DFT results

We ran PBEsol on a neutral Pd vacancy in BaLaPd₂Sb₂ in P3̄m1, no. 164 (simulation box of 24 atoms) (remark: doubtful) and found that its N(E) within ~0.4 eV of EF is 0.480 states/eV per atom.